Calculated properties

Crystal  Space group  System  Functional  Distance from Ti to N (the nearest N) [Å]  Stretching force constant between Ti and N (the nearest N) [eV/Å²]  Distance from Ti to N (the 2nd to 3rd nearest N) [Å]  Stretching force constant between Ti and N (the 2nd to 3rd nearest N) [eV/Å²]
wurtzite AlN  P63mc  Ti on Al's site, neutral, 1 unpaired electron  hybrid DFT (HSE06)  1.95  10.9  1.99  7.9